DFT results

Calculations on B4N2PAs in P3m1 (at 3 GPa) with DFT-PBEsol yield a calculated energy band gap of 0.00 eV. Calculations on InAl2N3 in P3m1 (at 4.5 GPa) with MS2 yield a calculated energy band gap of 1.32 eV. As measured, Li3N (P6/mmm) has a band gap of 2.2 eV (300 K). Calculations on beta-trilithium nitride in No. 194 with DFT-HSE06 yield a calculated energy band gap of 2.30 eV. Calculations on TiPt2S3Se3 in P3m1 (-4.5% biaxial strain in the (0001) plane) with rev-vdW-DF2 yield a calculated energy band gap of 0.00 eV. With DFT-HSE06, we obtain for Al2ScPd2 in C2/m a calculated energy band gap of 0.00 eV. Calculations on InGa4PSb4 in R3m with DFT-PBEsol yield a calculated energy band gap of 0.00 eV. Calculations on K1 Li1 O1 in No. 64 (+2.25% shear strain between [100] and [010]) with DD-RSH-CAM yield a calculated energy band gap of 6.20 eV. With DFT-HSE06, we obtain for MgHfN2 in I41/amd (+1.2% uniaxial strain along [100]) a calculated energy band gap of 1.77 eV.